Calculated properties

tetragonal SrMgPt<sub>2</sub>Zn in I-4m2, #119, La<sub>Sr</sub>, 1 in 5 by PBEsol => substitution energy -0.7 eV
monoclinic Ta<sub>2</sub>Nb<sub>4</sub>C<sub>3</sub> in Cm, #8, V<sub>Nb</sub><sup>×</sup> (site 3 of 4), 27-atom cell by HSE06 => density of states within about 0.4 eV of the Fermi level 0.332 states/eV per atom
rhombohedral Mo<sub>3</sub>Se<sub>3</sub>I in R-3, #148, V<sub>Mo</sub><sup>×</sup>, 28-atom cell by r²SCAN+SOC (remark: doubtful: the average over energy may be far from the value at the Fermi level itself, and can even change the other way) => density of states within about 0.4 eV of the Fermi level 0.407 states/eV per atom
thortveitite-type Y₂Si₂O₇, Mn-for-Y substitution, substituted fraction x = 1/6 by r²SCAN+rVV10 (remark: doubtful) => calculated widest gap near the Fermi level 1.731 eV
monoclinic Pb<sub>5</sub>SSe<sub>2</sub>Te<sub>2</sub>(010) in C2/m, #12, 8.8 Å film by r2SCAN => surface energy 0.3 J/m²
Ti4Fe2As3, (010) film, about 11 Å thick ({10-10} on the underlying hexagonal axes), with Zr for the outermost Ti by HSE06 (remark: doubtful) => work function 3.5 eV
KAgZrF6 in P312, neutral Ag interstitial, 27-atom cell by rMS-RPBEl => calculated widest gap near the Fermi level 1.717 eV, calculated gap between filled and empty levels 0.398 eV
CoPd3Ni4 in I4/mmm by PBEsol => lowest optical phonon at the zone centre (negative if imaginary) 116.5 cm⁻¹
rhombohedral YSc<sub>3</sub>Ni<sub>4</sub>(10-10) in R-3m, #166, 5.1 Å film by PET-OMat-S (machine-learned potential) => surface energy 1.2 J/m²
V2MoCo in Fm-3m, neutral Mo vacancy, 32-atom cell, from the pure elements by r2SCAN => formation energy 2.0 eV
Y3RhNi in P21/m by HSE06 => density of states within about 0.2 eV of the Fermi level 0.578 states/eV per atom
Pd2GeSi in P21, (100) surface, 4.9 Å film by BLYP (remark: doubtful: it includes the strain energy of another functional's geometry) => surface energy 0.1 J/m²